DFT results

1. Ag₂HfMg [Fm-3m]: DFT (PBEsol) heat of formation -0.12 eV atom⁻¹
2. Ru2AlSi [Fm-3m], +0.5% uniaxial strain along [110]: DFT (r2SCAN) V/N 12.7 A^3/atom
3. PdFeZr₄ [P4/mmm]: rev-vdW-DF2 D(E) averaged from about 0.2 eV below to about 0.2 eV above E_F 1.040 states/eV per atom, spin polarisation of the electronic states near the Fermi level -2.37 %, largest on-site spin moment 0.878 Bohr magnetons
4. AuSbS₂ [Pm]: r2SCAN+D4 (remark: doubtful) hole effective mass (harmonic mean over directions) 1.398 m₀